Simulation summary

When AgScO2 (P6_3/mmc) (temperature: 300, bands: hse06, carriers: holes, doping: 19) is calculated with phonons at Γ and the response to a field (r2SCAN), the ε_static as supplied to AMSET is 12.2 and the effective polar optical phonon energy is 72 meV.
We ran phonons at Γ and the response to a field (r2SCAN) on Li2GeTe3 (Cmc2_1) and found that its ε_static as supplied to AMSET is 8.9 and its effective polar optical phonon energy is 28 meV.